Computed values

## rock-salt PbSe in Fm-3m, +1.6% biaxial strain in the (110) plane, other dimensions held
PBEsol results
strain energy: 4.967 meV atom⁻¹
mean in-plane stress (negative in compression): 1.895 GPa

## ordered TiSe1.5S0.5, isolated sheet, biaxially strained in plane by +1.5%
PBE+rVV10L results
strain energy: 4.732 meV atom⁻¹
average in-plane stress (tensile positive): 1.476 N/m

## CaF2-type platinum dialuminide, under biaxial strain of -2% in the (001) plane
PET-OMAD-S (machine-learned potential) results
strain energy: 6.540 meV atom⁻¹
mean in-plane stress (negative in compression): -2.839 GPa

## KCuH3 in I4/mcm, ε_[110] = -2.4%, uniaxial
PBEsol results
remark: doubtful: the cells may differ in a second way, such as a distortion that only some of them made, so their differences needn't come from the stated change
strain energy: -0.334 meV atom⁻¹
σ (uniaxial, tension positive): -0.053 GPa

## RuNiCl6, isolated sheet, biaxially strained in plane by +1%
PBEsol results
strain energy: 0.928 meV atom⁻¹
average in-plane stress (tensile positive): 0.582 N/m

## Mg4Zn3O7 in R-3m, +1.5% uniaxial strain along [0001]
MACE-MPA-0 (machine-learned potential) results
strain energy: 1.848 meV atom⁻¹
σ (uniaxial, tension positive): 4.018 GPa

## cubic perovskite CsCaCl3 in Pm-3m, -3% biaxial strain in the (110) plane
LDA results
strain energy: 10.81 meV atom⁻¹
mean in-plane stress (negative in compression): -2.110 GPa

## TaNb2VO10 in Amm2, under biaxial strain of -1% in the (100) plane
PET-OMat-S (machine-learned potential) results
strain energy: 2.043 meV atom⁻¹
mean in-plane stress (negative in compression): -1.985 GPa